compound & symmetry & system & theory & remark & result & experiment \\
\hline
MoB(001) contact to SiGe(110), lattice match 2 & - & - & r2SCAN+rVV10 with HSE06 band edges & this method failed a lab check: a barrier's change between two metals on one substrate & ΦBn 0.606 eV; ΦBp 0.402 eV & - \\
alpha-GaO(OH) & Pnma & start: HSE06 & G₀W₀@HSE06 & - & minimum direct G0W0 band gap (HSE06 starting point) 6.91 eV; smallest vertical gap relative to the band gap Eg, both from HSE06-based G₀W₀ 0.00 eV & GaO(OH) (α, Pnma): optical gap = 5.27 eV (direct allowed transition, sol-gel dip-coated film on quartz, UV-VIS absorption) \\
trigonal SiO2(10-10)/trigonal Pr2O3(01-11) & - & - & r2SCAN+rVV10 & - & ideal work of separation 2.86 J m-2; minimum interfacial distance 1.58 angstrom; dipole potential step across the interface 2.30 eV & - \\
BaNiO3(11-20)/SrTe(100) heterointerface & - & - & r2SCAN+rVV10 with HSE06 band edges & - & VBM of BaNiO3 relative to SrTe -2.76 eV; CBM of BaNiO3 relative to SrTe -1.76 eV & - \\
P63/mmc MoSe2(0001) on P312 SrGeTeO6(0001) & - & - & r2SCAN+rVV10 with HSE06 band edges & - & VBM of MoSe2 relative to SrGeTeO6 0.562 eV; CBM of MoSe2 relative to SrGeTeO6 -3.28 eV & - \\
trigonal GeO2(01-11)/AlAsO4(10-12), lattice match 4 & - & - & r2SCAN+rVV10 & - & minimum interfacial distance 1.71 angstrom & - \\
Zr(10-11)/CuAlS2(101) & - & - & r2SCAN+rVV10 & - & minimum interfacial distance 2.52 angstrom; dipole potential step across the interface -0.517 eV & - \\
Hf6CN5 & C2/m, monoclinic & - & r2SCAN meta-GGA & - & crystallographic density Dx 13.58 g/cm^3; energy above the convex hull of competing phases 11 meV/atom; atomisation energy per atom 7.60 eV/atom; electronic density of states at the Fermi level N(EF) 0.25 per eV per atom & - \\
GaSb(110)/ZnCr2O4(110) heterointerface & - & - & r2SCAN+rVV10 with HSE06 band edges & - & VBM of GaSb relative to ZnCr2O4 2.20 eV; CBM of GaSb relative to ZnCr2O4 -1.44 eV & - \\
Mo(111)/Ba4Sb2O(001) & - & - & r2SCAN+rVV10 & this method failed a lab check: work of separation & ideal work of separation 1.32 J m-2 & - \\
Fm-3m NdS(100) on P4/nmm SmSF(001) & - & - & r2SCAN+rVV10 & - & minimum interfacial distance 3.01 angstrom; dipole potential step across the interface -1.96 eV & - \\
R32 Ni3Se2(10-11) on P63/mmc WSe2(0001) & - & - & r2SCAN+rVV10 & - & minimum interfacial distance 3.19 angstrom; dipole potential step across the interface 0.0748 eV & - \\
Pnma YScO3(100) on Fm-3m BaF2(110) & - & - & r2SCAN+rVV10 & - & ideal work of separation 0.954 J m-2; minimum interfacial distance 2.17 angstrom; dipole potential step across the interface 2.02 eV & - \\
NiSi on top of Si(100), with segregated Ge & - & - & r2SCAN meta-GGA & - & interfacial energy 1.37 J m-2 & - \\
Pnma LaYO3(100) on P-4m2 AlInP2(001) [zincblende (100)] & - & - & r2SCAN+rVV10 & - & ideal work of separation 0.948 J m-2; minimum interfacial distance 2.13 angstrom; dipole potential step across the interface -1.06 eV & - \\
P-3m1 PtTe2(0001) on P-3c1 Mg4Nb2O9(0001) & - & - & r2SCAN+rVV10 & this method failed a lab check: work of separation & ideal work of separation 0.434 J m-2 & - \\